Simulation summary

| compound | space group | theory | lattice parameter a [Å] | unit-cell edge length c [Å] | mass density [g/cc] | mean NN distance [Å] | min. internuclear distance [Å] |
|---|---|---|---|---|---|---|---|
| ordered ScSe0.8S0.2 | I4/m | DFT-r2SCAN | 8.586 | 5.400 | 4.778 | 2.596 | 2.483 |